Task: estimate the the study of doping limits (r²SCAN+rVV10, against HSE06's band edges) result for hexagonal ordered W<sub>0.5</sub>Mo<sub>0.5</sub>Te<sub>2</sub> (space group P-6m2, #187).
Answer: p-type pinning level E<sub>pin</sub> − E<sub>VBM</sub> -1.17 eV and n-type Fermi-level limit below E<sub>C</sub> -0.71 eV

Q: What does the study of doping limits (r²SCAN, against HSE06's band edges) give for CdZnSn2O6 (space group R3)?
A: The p-type pinning level E<sub>pin</sub> − E<sub>VBM</sub> is 1.82 eV and the n-type Fermi-level limit below E<sub>C</sub> is -1.07 eV.

Q: What does the study of doping limits (r²SCAN, against HSE06's band edges) give for wurtzite-derived Mg2SbN3 (space group Cmc21)?
A: The p-type pinning level E<sub>pin</sub> − E<sub>VBM</sub> is 0.89 eV, the n-type Fermi-level limit below E<sub>C</sub> is -0.63 eV and the min(n-type doping limit below CBM, p-type doping limit above VBM) is -0.63 eV.

Task: estimate the the study of doping limits (r²SCAN, against HSE06's band edges) result for tetragonal Al<sub>2</sub>CuPS<sub>2</sub> (space group I-4m2, #119).
Answer: p-type pinning level E<sub>pin</sub> − E<sub>VBM</sub> 0.44 eV, n-type Fermi-level limit below E<sub>C</sub> 0.67 eV and min(n-type doping limit below CBM, p-type doping limit above VBM) 0.44 eV

Task: estimate the the study of doping limits (r²SCAN, against HSE06's band edges) result for tetragonal GaIn<sub>2</sub>As<sub>3</sub> (space group I-4m2, #119).
Answer: p-type pinning level E<sub>pin</sub> − E<sub>VBM</sub> -0.68 eV and n-type Fermi-level limit below E<sub>C</sub> -1.03 eV

Q: What does the study of doping limits (r²SCAN, against HSE06's band edges) give for monoclinic Cu<sub>5</sub>NaAs<sub>2</sub>S<sub>8</sub> (space group Pm, #6)?
A: The p-type pinning level E<sub>pin</sub> − E<sub>VBM</sub> is -0.58 eV and the n-type Fermi-level limit below E<sub>C</sub> is 0.32 eV.

Q: What does the study of doping limits (r²SCAN, against HSE06's band edges) give for tetragonal In<sub>3</sub>CdMgCu<sub>3</sub>Si<sub>4</sub>S<sub>16</sub> (space group P-4, #81)?
A: The p-type pinning level E<sub>pin</sub> − E<sub>VBM</sub> is 0.87 eV, the n-type Fermi-level limit below E<sub>C</sub> is 1.21 eV and the min(n-type doping limit below CBM, p-type doping limit above VBM) is 0.87 eV.

Q: What does the study of doping limits (r²SCAN+rVV10, against HSE06's band edges) give for orthorhombic potassium disulfide (space group Cmce, #64)?
A: The p-type pinning level E<sub>pin</sub> − E<sub>VBM</sub> is 0.20 eV.

Q: What does the study of doping limits (r²SCAN+rVV10, against HSE06's band edges) give for rhombohedral ZnLaAsO (space group R-3m, #166)?
A: The p-type pinning level E<sub>pin</sub> − E<sub>VBM</sub> is -0.78 eV and the n-type Fermi-level limit below E<sub>C</sub> is 0.51 eV.

Q: What does the study of doping limits (r²SCAN, against HSE06's band edges) give for monoclinic AlCd<sub>2</sub>SbO<sub>6</sub> (space group P2<sub>1</sub>/c, #14)?
A: The p-type pinning level E<sub>pin</sub> − E<sub>VBM</sub> is 1.56 eV and the n-type Fermi-level limit below E<sub>C</sub> is -0.06 eV.

Q: What does the study of doping limits (r²SCAN+rVV10, against HSE06's band edges) give for rhombohedral BPS<sub>3</sub> (space group R-3, #148)?
A: The p-type pinning level E<sub>pin</sub> − E<sub>VBM</sub> is -0.44 eV and the n-type Fermi-level limit below E<sub>C</sub> is 0.79 eV.

Task: estimate the the study of doping limits (r²SCAN, against HSE06's band edges) result for trigonal CuMg<sub>2</sub>Sr<sub>2</sub>BaLiP<sub>4</sub> (space group P3, #143).
Answer: p-type pinning level E<sub>pin</sub> − E<sub>VBM</sub> -0.09 eV and n-type Fermi-level limit below E<sub>C</sub> 0.64 eV